| Compound | Symmetry | Case | Functional | Remark | Result |
|---|---|---|---|---|---|
| CHCO/Mo(110) | - | - | rev-vdW-DF2 | - | nearest-neighbour C_ads–Mo_surf distance 2.12 Å; nearest-neighbour O_ads–Mo_surf distance 2.19 Å; intramolecular C–H bond length of the adsorbed species 1.10 Å; d(C–C) in the adsorbate 1.41 Å; intramolecular C–O bond length of the adsorbed species 1.29 Å |
| gaseous IF2 | - | name: iodine difluoride | ωB97M-V//ωB97X-D3(BJ) | - | positive-ion energy change on relaxing from the neutral's geometry -1.34 eV; change in anion energy upon geometry optimization from the neutral structure -0.57 eV |
| the first intermediate in the aqueous cleavage of the Si-N bond of Si(NH2)3-NHSiH3 (a cluster model of silicon nitride) by NH2OH (by its O) | - | 3 further explicit waters, etchant at 1 mol/L, associative path; at this point: adduct | B3LYP-D4/C-PCM | - | distance between the central Si and the leaving N 1.742 Å; Si–O distance to the incoming group 1.766 Å; angle θ between the newly formed bond and the bond to the leaving group (LG) 95 degrees |
| gas-phase reaction Si(CH3)2(N(CH3)2)2 + Si(O)(OSiH3)2 → Si(CH3)2(N(CH3)2)(OSi(OSiH3)2(N(CH3)2)) | - | second reactant: a molecular model of a silanone, which is an Si=O; surface modeled: silica | r²SCAN-D4//ωB97X-D3(BJ) | not checked against measurements | ΔHr(T = 298 K) -335.6 kJ mol⁻¹ |
| amorphous In-Ga-Zn-O (In:Ga:Zn = 4:2:3) | - | In atom (neighbours O at 2.12, 2.12, 2.22, 2.23 and 2.41 Å; H at 1.78 Å; nearest metal Ga at 3.33 Å; 1.78 Å from the defect) at an O vacancy holding two H (charge 0; as two H on metals; the missing O was bonded to 3 In; nearest metals In at 2.0 Å, In at 2.2 Å, In at 2.3 Å, Ga at 3.0 Å and Zn at 3.1 Å) | r2SCAN | such values missed their lab check, which had only other elements; a learned potential made the glass | ¹¹⁵In quadrupolar coupling constant C_Q 278 MHz; quadrupolar asymmetry parameter ηQ 0.86 |
| N vacancy near the interface, SiO2 on Si3N4 | - | 1.1 Å from interface 1 in a-SiO2, coordinated by 3 Si | HSE06 | one site in one model | integrated spin density in charge state 0 1 μ_B; shortest Si···Si separation across the vacancy, charge state 0 2.36 Å; highest Hirshfeld atomic spin density, on Si, q = 0 0.54 μ_B |
| surface-bound Ru(CO)5 on aluminum-terminated RuAl(100) | - | - | detailed balance with unit sticking on optB88-vdW//rev-vdW-DF2 | the same calculation in rev-vdW-DF2 missed its lab check on binding energies | log10(k_des/s⁻¹) at 200 °C -3.0; log10(k_des/s⁻¹) at 300 °C 1.0; log10(k_des/s⁻¹) at 400 °C 3.7 |
| amorphous InGaZnO4 (a-InGaZnO4) | - | O atom (bonded to 1 Ga and 2 Zn; 2.53 Å from the defect) at interstitial H (charge -1; as H on metal; nearest metals Ga at 1.5 Å, Zn at 2.3 Å, Ga at 2.5 Å, Ga at 2.9 Å and Zn at 3.0 Å) | HSE06 on r²SCAN geometries | such values missed their lab check; a learned potential made the glass; the structure isn't a minimum in HSE06; usually not the lowest form at this charge; the sign means little, as η is near 1 | oxygen-17 quadrupolar coupling C_Q 4.71 MHz |
| gas-phase reaction [B(iPr)3]2 → 2 B(iPr)3 | - | - | ωB97M(2)//PBE0-D3(BJ) | not checked against measurements; the dimer is a loose pair | Δ_dissH(298 K) 12.2 kJ mol⁻¹ |
| polar orthorhombic ZrO2 (space group 29) with cation-site Co at 9.38% and compensating O vacancies on 4.69% of the O sublattice | - | fully relaxed Zr29Co3O61 supercell, one special quasi-random structure | r²SCAN+rVV10 | not checked against measurements | ⟨ε∞⟩ 5.01 |
| cobalt monoaluminide (CoAl) | Pm-3m | free-standing (110) nanofilm (thickness 4.99 nm), 25-layer slab | r²SCAN on rescaled PBEsol geometries | this method missed its lab check on elements' work functions | Φ 4.94 eV |
| amorphous Ta2O5 with 4.7 OH per nm² | - | band of the bend of OH bonded to Ta (mixed with the Ta-O stretch of OH bonded to Ta; the 3rd highest in wavenumber of 3 such; one mode per cell), 1.3 nm² cell | PBEsol | not checked against measurements; one small patch, and a learned potential made the glass; less sure, as it couples to atoms that were held; rough, from few k-points | in-plane IR intensity per cell (x + y) 310 km/mol |
| germanium (Ge) | P63/mmc | 1/3[1-100](0001) slip, glide set | PBEsol on r²SCAN geometries | not checked against measurements | unstable stacking fault energy γ_usf with relaxation only normal to the slip plane 1471 mJ/m²; generalized stacking fault energy (GSFE) at the end of the slip path, relaxed only normal to the fault plane -43.4 mJ/m² |
| initially clean NiSi(010) (Pnma setting, b the shortest axis) after adsorption of 3.5 I/nm² | - | surface area of 1.13 nm² per cell | r²SCAN+rVV10 | a rebuilt layer, which a real surface needn't reach; from a provisional projection; the starting surface has a lower form | ICOHP_avg,before of retained Ni–Si back bonds for surface Ni that ends up bonded to 1 added I -2.15 eV; mean ICOHP per intact Ni–Si back bond in the modified surface, surface Ni carrying 1 added I -2.09 eV |
| isolated Ru adatom on Ru(0001) with 0.25 ML of Sn substituted into the surface layer | - | - | transition-state theory on r²SCAN+rVV10 with PBEsol's prefactor | not checked against measurements; functionals disagree on its spin; the slab's magnetism may be an artefact; the added element's arrangement is assumed | hopping rate per path in the easiest direction at 25 °C 0.010 s⁻¹; hopping rate per path in the easiest direction at 100 °C 8.0 s⁻¹; hopping rate per path in the easiest direction at 250 °C 16000 s⁻¹; hopping rate per path in the easiest direction at 400 °C 1.1e+06 s⁻¹ |
| non-crystalline HfAl2O5 | - | reaction Al-O + NH3 → Al-NH2 + H-O of one molecule with one Al-O bond, for a representative 1.79 Å bond between the Al under attack (bound to 4 O) and the leaving-group O (bound to 1 Al and 2 Hf, at 120° and 128° to the bond) | rev-vdW-DF2 on r²SCAN+rVV10 geometries | barely checked against measurements; a learned potential made the glass; other bonds change too; probably about 0.2 eV too low, to judge by coupled cluster on molecules; the search is unsure in glasses with a metal; includes the molecule's move from another atom, where it may react more easily; the attacked bond doesn't fully break; a higher saddle may lie on the way | ΔE‡ relative to the molecule's lowest minimum beside the bond 2.59 eV |
| AlMe3 adsorbed on β-Si3N4(0001) with 6.0 F and 6.0 NH per nm² | - | associative (non-dissociative) adsorption at 0.67 nm⁻² | RPBE-D3//r²SCAN+rVV10 | not checked against measurements; at best metastable, as a reacted form is lower in r2SCAN+rVV10 | E_ads (vs. ½ Al2Me6) -0.17 eV |
| gaseous SiH2Ph | - | name: dihydrido(phenyl)silicon | binary-encounter-Bethe (BEB) theory on Hartree-Fock orbitals with an ωB97M-V threshold | not checked against measurements | electron-impact ionisation rate coefficient for Maxwellian electrons at kT = 2 eV 7.9e-16 m³/s; electron-impact ionisation rate coefficient for Maxwellian electrons at kT = 3 eV 4.8e-15 m³/s; electron-impact ionisation rate coefficient for Maxwellian electrons at kT = 5 eV 2.6e-14 m³/s; electron-impact ionisation rate coefficient for Maxwellian electrons at kT = 10 eV 1.2e-13 m³/s |
| NH2 adsorbed on Cl-precovered Rh(111) with 7.0 Cl atoms per nm² | - | in-plane cell area 1.01 nm² | RPBE//rev-vdW-DF2 | the same calculation in rev-vdW-DF2 missed its lab check on clean surfaces | formation energy referenced to gas-phase NH3 and H2 0.71 eV; coverage-induced change in adsorption energy from the clean surface (positive if weaker) 0.64 eV |
| the gas-phase reaction SiH3Br → SiHBr + H2 | - | - | RPBE//PBE0-D3(BJ) | not checked against measurements | ΔHr(T = 298 K) 168.5 kJ mol⁻¹ |
| H on Se's site in free-standing monolayer PdSe2 (pentagonal) | - | - | HSE06 | such sites, shapes and spins missed their lab check | total magnetic moment (spin only) in charge state +1 0.0 μ_B; shortest H–Se interatomic distance at charge +1 1.47 Å; Bader partial charge on the H atom, cell charge +1 -0.05 e; total magnetic moment (spin only) in charge state 0 1 μ_B; shortest H–Se interatomic distance at charge 0 1.47 Å; perpendicular height of the H atom above the sheet's outermost atomic plane for q = 0 0.93 Å |
| methyl-terminated OSG (SiCOH) with Me/Si ≈ 0.33 (Si30C10O55H30 cell) | - | reaction Si-CH3 + H2 → Si-H + CH4 of one molecule with one Si-CH3 bond, representative scissile bond of 1.83 Å, attacked Si center bearing 3 O and 1 C, departing C bearing 3 H and 1 Si, angled 109°, 111° and 113° from that bond | r²SCAN on r²SCAN+rVV10 geometries | barely checked against measurements; the glass is a bond-switching model; other bonds change too; probably about 0.2 eV too low, to judge by coupled cluster on molecules | transition-state energy relative to the gas-phase molecule and pristine glass 3.02 eV; ΔE‡ relative to the molecule's lowest minimum beside the bond 3.01 eV |
| Si at the bcc W Σ5 (210)[001] symmetric tilt GB | - | 0.90 nm² per solute atom | r2SCAN | only its sign was checked against measurements | solute-induced change in the work of separation per solute atom in the Rice-Wang model, lowest-energy site on either fracture surface (negative = embrittling) -0.66 eV; change in the Griffith work of interfacial separation due to the solute (most stable site on either fracture surface) -0.12 J/m² |
| bare NiAl(110) | - | surface Ni atom (bonded to 6 Al and 3 Ni, and to C of the adsorbate; level with the adsorbate-free surface's top heavy atom; one of 2 alike) beside reacted CF2 (split into CF (on Al and Ni) and F (on Al)), coverage 1.08 per nm² | RPBE ΔSCF on r²SCAN+rVV10 geometries | its lab check passed, but had no case like this; other products may be lower | Ni 2p3/2 XPS peak position on a Fermi-referenced binding-energy scale calibrated with one measured line 852.82 eV; EB(Ni 2p3/2) − EB(substrate Ni 2p3/2) -0.05 eV |